Computed values

α-quartz SiO2(0001) with 9.7 geminal silanols per nm², etch step (*O)2SiF2 + HF(g) + NH3(g) → (*O)SiF3 + *OH + NH3(g) (HF breaking the Si-O back bond, with NH3 as the proton's relay), 1.44 nm² cell
functional: ωB97M-V//r2SCAN+rVV10 with a CCSD(T) cluster correction
remark: r2SCAN+rVV10 missed its lab check on barriers; a barrierless path may exist; a higher saddle may lie on the way; the saddle covers only a later part of the step
activation barrier (from the adsorbed state): 1.04 eV
transition-state energy (relative to the separated reactants): -0.24 eV

Ge(110), with one F on each top Ge atom, etch step (*Ge)(*GeF)GeF2 + F(g) → (*Ge)GeF3 + *GeF• (F• breaking the Ge-Ge chain bond; once the site has reacted with 1 F2), 1.36 nm² cell
functional: r2SCAN+rVV10
remark: this method missed its lab check on barriers; no saddle was found; semilocal DFT tends to lower or remove radicals' barriers
activation barrier (from the start of the path): 0.00 eV